DFT results

With DFT-HSE06, we obtain for Bi substituting for Sn (next to 4 Ge) in Si3Ge2Sn (Cm) (1 in 6) (remark: doubtful: it includes the strain energy of another functional's geometry) a substitution energy E_sub of 1.2 eV. Calculations on the (110) surface of Ta3Nb4Rh (P4/mmm) (11.5 Å film) with DFT-r2SCAN yield an average DOS within approximately ±0.2 eV of the Fermi level of 1.091 states/eV per atom. Calculations on substitutional B on the C site (site 6 of 6) in Ge3Si5C6 (P1, #1) (on 1 of 12 sublattice sites) with DFT-r2SCAN yield an average DOS within approximately ±0.4 eV of the Fermi level of 0.025 states/eV per atom. With BLYP, we obtain for Sr2Cu2ScAlN2 (Imma, #74) (remark: doubtful: it includes the strain energy of another functional's geometry) an alloy formation enthalpy from the P4/nmm parent compounds SrCuAlN and SrCuScN of 2.941 meV/atom. With vdW-DF, we obtain for Sc3HfCu2 (110) (P4/mmm, #123) (9.0 Å thick film) a vacuum work function of 2.8 eV. With HISS, we obtain for Cs2WO2F4 (010) (C2/m, #12) (6.1 Å thick film) a computed min. direct gap of 5.306 eV. Calculations on YZnRhGe2 (I-4m2, #119) with rMS-RPBEl (remark: doubtful: it includes the strain energy of another functional's geometry) yield an E_f of -0.7 eV atom⁻¹. With r2SCAN+rVV10, we obtain for Sn substituting for In (site 2 of 3) in LaCu6In6 (C2/m) (1 in 12) a substitution energy E_sub of 0.3 eV.